First-principles data

Task: estimate the r2SCAN result for intermetallic MnFe3 [P-6m2, hexagonal] (remark: doubtful: it includes the strain energy of another functional's geometry).
Answer: energy relative to the Cmmm structure 435.7 meV/atom